Computed values

With PBEsol on HSE06 geometries, we obtain for Sc on Hf's site next to Sn on Hf's site in monoclinic HfO2 (P21/c) (charge 0, spin 1/2, about C1 symmetry, nucleus: Hf with 7 O at 2.03 to 2.21 Å, 2.14 Å from the atom with the most spin) a net spin on the atom (in its Voronoi cell) of -0.010 electrons.